First-principles data

| compound | case | theory | remark | result |
|---|---|---|---|---|
| one germanium atom incorporated on the titanium sublattice of C54-type TiSi₂ at 1.0 Å below the silicon-terminated (111) face | axes a < b < c, Ge relaxes off the site | rev-vdW-DF2 | the clean surface is partly reconstructed | height of the germanium atom over the uppermost atoms of the pristine surface 0.95 Å; shift of Ge from its lattice site 1.97 Å; minimum Ge–Si interatomic distance 2.49 Å; Bader charge on Ge 0.07 e; Δr_max (host atoms) 0.38 Å |
| Ge in place of one Ni atom in the top plane of the ferromagnetic Ni(111) surface | - | rev-vdW-DF2 | - | height of the germanium atom over the uppermost atoms of the pristine surface 0.15 Å; shift of Ge from its lattice site 0.15 Å; minimum Ge–Ni interatomic distance 2.48 Å; Bader charge on Ge 0.14 e; change in the slab's magnetic moment -2.0 μB; Δr_max (host atoms) 0.01 Å |
| Ge in place of one Mo atom 1.1 Å below the Si-terminated tetragonal MoSi2(112) surface | Ge relaxes off the site | rev-vdW-DF2 | metastable, as the impurity lies lower away from the site | height of the germanium atom over the uppermost atoms of the pristine surface 1.15 Å; shift of Ge from its lattice site 2.38 Å; minimum Ge–Si interatomic distance 2.45 Å; Bader charge on Ge 0.06 e; Δr_max (host atoms) 0.55 Å |